Simulation summary

According to DFT-r2SCAN, the (0 1 0) surface of Sn2Pd4Ca3 (C2/m, no. 12) (4.5 Å film) (remark: doubtful) has a density of states within about 0.2 eV of the Fermi level of 0.369 states/eV per atom.

According to rVV10, VTiN (P4/nmm, no. 129) has a density of states within about 0.2 eV of the Fermi level of 0.485 states/eV per atom.